DFT results

GGA-PBEsol gives cubic rocksalt (B1) GaN with beryllium and silicon substituting 12.5% and 12.5% of the cations, respectively (no applied stress, one SQS realization with cell contents Ga₃₆Be₆Si₆N₄₈) (remark: the same calculation in r2SCAN+rVV10 missed its lab check) an energy relative to the wurtzite phase of 817.2 meV per formula unit.